First-principles data

amorphous SiO₂ slab bearing 4.1 OH per square nanometer of surface, band of the Si-O stretch of OH bonded to Ru and Si (one mode per cell) at the reacting site before the step O-H* + O-Ru(EtCp)* → (O)2Ru* + EtCpH (earlier: Ru(EtCp)(dmpd) binds at O-H and loses dmpd as Hdmpd; dmpd = 2,4-dimethylpentadienyl), 1.5 nm² cell
functional: r2SCAN+rVV10
remark: not checked against measurements; one small patch, and a learned potential made the glass
infrared intensity per cell for polarization perpendicular to the surface: 1.4 km/mol